Compound	Space group	lab value	Theory	Result
V12Ge3Sb	Pmmm	-	r²SCAN	calculated density 7.22 g/cm³; energy above the convex hull of competing phases 10 meV per atom; cohesive energy Ec 4.74 eV/atom; DOS at the Fermi level 1.20 per eV per atom
La2Fe2Si2N	C2/m	-	r²SCAN	calculated density 6.00 g/cm³; energy above the convex hull of competing phases 73 meV per atom; cohesive energy Ec 5.23 eV/atom; DOS at the Fermi level 0.38 per eV per atom
Hf5Rh2In4	Pbam	-	r²SCAN	calculated density 11.72 g/cm³; energy above the convex hull of competing phases -28 meV per atom; cohesive energy Ec 5.31 eV/atom; DOS at the Fermi level 0.24 per eV per atom
γ-gallium(II) selenide	R3m	GaSe (hexagonal): density 5.03 g/cm³ (300 K)	r2SCAN+D4	calculated density 5.01 g/cm³; energy above the convex hull of competing phases -92 meV per atom
GeTeO5	P21	-	r²SCAN	calculated density 4.82 g/cm³; energy above the convex hull of competing phases 32 meV per atom; cohesive energy Ec 4.19 eV/atom
LaTiNbO6	P312	-	r²SCAN	calculated density 5.13 g/cm³; energy above the convex hull of competing phases 23 meV per atom; cohesive energy Ec 6.94 eV/atom
thortveitite-type cadmium diarsenate	-	-	r²SCAN	calculated density 5.34 g/cm³; energy above the convex hull of competing phases 7 meV per atom; cohesive energy Ec 3.94 eV/atom
ScInTe3	Cmc21	-	r2SCAN+rVV10	calculated density 5.46 g/cm³; energy above the convex hull of competing phases 18 meV per atom; cohesive energy Ec 3.79 eV/atom
HgZn2Se3	Imm2	-	r²SCAN	calculated density 6.36 g/cm³; energy above the convex hull of competing phases 11 meV per atom; cohesive energy Ec 2.47 eV/atom
orthorhombic barium metasilicate	-	density 4.4 g/cm³	r²SCAN	calculated density 4.41 g/cm³; energy above the convex hull of competing phases 15 meV per atom; cohesive energy Ec 6.27 eV/atom
Mo3Te3Br	R-3	-	r2SCAN+rVV10	calculated density 6.88 g/cm³; energy above the convex hull of competing phases 7 meV per atom; cohesive energy Ec 4.24 eV/atom; DOS at the Fermi level 0.50 per eV per atom
YAlCO	R-3m	-	rev-vdW-DF2	calculated density 4.50 g/cm³; energy above the convex hull of competing phases 216 meV per atom
Sc6GeS3	C2/m	-	r²SCAN	calculated density 3.52 g/cm³; energy above the convex hull of competing phases 97 meV per atom; cohesive energy Ec 5.11 eV/atom; DOS at the Fermi level 0.63 per eV per atom
GaSiO3	I41/a	-	r²SCAN	calculated density 3.08 g/cm³; energy above the convex hull of competing phases 133 meV per atom; cohesive energy Ec 5.59 eV/atom
AuTl8	I4/mmm	-	r²SCAN	calculated density 11.66 g/cm³; energy above the convex hull of competing phases 37 meV per atom; cohesive energy Ec 2.21 eV/atom; DOS at the Fermi level 0.60 per eV per atom
MnRhSi	Pnma	-	r²SCAN	calculated density 7.39 g/cm³; energy above the convex hull of competing phases -89 meV per atom; cohesive energy Ec 5.16 eV/atom; DOS at the Fermi level 0.27 per eV per atom
VFeSi2	P21	-	r²SCAN	calculated density 5.52 g/cm³; energy above the convex hull of competing phases 103 meV per atom; cohesive energy Ec 4.98 eV/atom; DOS at the Fermi level 0.51 per eV per atom
Zr6CuBi2	P-62m	-	r²SCAN	calculated density 8.46 g/cm³; energy above the convex hull of competing phases -36 meV per atom; cohesive energy Ec 5.10 eV/atom; DOS at the Fermi level 0.76 per eV per atom
Ag5In2Cl12	C2/m	-	r²SCAN	calculated density 4.25 g/cm³; energy above the convex hull of competing phases 26 meV per atom; cohesive energy Ec 2.76 eV/atom; DOS at the Fermi level 0.09 per eV per atom
Mn4Ta2O9	P-3c1	density 6.81 g/cm³ (hexagonal, Mn4Nb2O9 type, X-ray density)	r²SCAN	calculated density 6.92 g/cm³; energy above the convex hull of competing phases -19 meV per atom; cohesive energy Ec 6.12 eV/atom
SrLaMnSbO6	Pc	-	r²SCAN	calculated density 6.28 g/cm³; energy above the convex hull of competing phases 32 meV per atom; cohesive energy Ec 5.50 eV/atom
Sr2Nb5O9	P4/mmm	-	r2SCAN+rVV10	calculated density 6.32 g/cm³; energy above the convex hull of competing phases 13 meV per atom; cohesive energy Ec 6.81 eV/atom; DOS at the Fermi level 0.14 per eV per atom
double perovskite barium magnesium tungstate	-	-	r²SCAN	calculated density 7.20 g/cm³; energy above the convex hull of competing phases -54 meV per atom; cohesive energy Ec 6.09 eV/atom
MgSnAsP	I212121	-	r²SCAN	calculated density 3.94 g/cm³; energy above the convex hull of competing phases 3 meV per atom; cohesive energy Ec 3.21 eV/atom
osmium tetraphosphide	P21/c	OsP4 (r (CdP4 type), P21/c): density 6.78 g/cm³ (298 K, X-ray density)	r²SCAN	calculated density 6.57 g/cm³; energy above the convex hull of competing phases 12 meV per atom; cohesive energy Ec 4.78 eV/atom
Ca5Bi3	P63/mcm	-	r2SCAN+rVV10	calculated density 5.37 g/cm³; energy above the convex hull of competing phases 12 meV per atom; cohesive energy Ec 3.38 eV/atom; DOS at the Fermi level 0.10 per eV per atom
osmium digermanide	C2/m	density 11.9 g/cm³ (monoclinic, X-ray density)	r²SCAN	calculated density 11.83 g/cm³; energy above the convex hull of competing phases -11 meV per atom; cohesive energy Ec 5.35 eV/atom; DOS at the Fermi level 0.09 per eV per atom
Ca2AlCrO5	Ima2	-	r2SCAN+U	calculated density 3.75 g/cm³; energy above the convex hull of competing phases 2 meV per atom
SnSb2Te4	R-3m	density 6.493 g/cm³ (trigonal, calculated from lattice parameters)	r²SCAN	calculated density 6.15 g/cm³; energy above the convex hull of competing phases 1 meV per atom; cohesive energy Ec 2.66 eV/atom
Pb2Se3	C2/m	-	optB86b-vdW	calculated density 7.43 g/cm³; DOS at the Fermi level 0.037 per eV per atom
AgIn2AsSe2	I-4m2	-	r²SCAN	calculated density 5.59 g/cm³; energy above the convex hull of competing phases 10 meV per atom; cohesive energy Ec 3.08 eV/atom
Sr2CaMoO6	P21/c	-	r²SCAN	calculated density 4.90 g/cm³; energy above the convex hull of competing phases -21 meV per atom; cohesive energy Ec 5.77 eV/atom